Calculated properties

Within DFT (PBEsol), Pt2Cu5Ag (I4/mmm) (remark: doubtful: the cell and its end members may not have kept one structure) is found to have an E_mix (ref. PtCu₃ and PtAg₃, both Pm3̄m) of 44.89 meV/atom.

Within EAM (force field), Pt₂Cu₃Ag₃ (Fmmm, orthorhombic) (remark: doubtful: the cell and its end members may not have kept one structure) is found to have an E_mix (ref. PtCu₃ and PtAg₃, both Pm3̄m) of 67.64 meV/atom.